dried a-SiO₂ with strained, exposed Si atoms and 1.4 free OH groups per nm², surface O atom (bonded to H and Si; donating an H bond to O; 0.8 Å below the adsorbate-free surface's top heavy atom) beside reacted tBuCOOH (split into C5H9O2 (on Si) and H (on O)), 0.69 nm⁻² coverage
functional: r²SCAN ΔSCF on r²SCAN+rVV10 geometries
remark: its lab check passed, but had no case like this; one small patch, and a learned potential made the glass; the surface is metastable, as it has a lower form; other products may be lower
BE(O 1s) relative to E_vac of the surface prior to adsorption (single-line experimental calibration): 538.00 eV
O 1s chemical shift referenced to the substrate's own O 1s line: -0.17 eV
O 1s CLS in the initial-state approximation, relative to the substrate peak: -0.58 eV
core-hole screening contribution to the O 1s BE shift relative to the substrate signal: 0.41 eV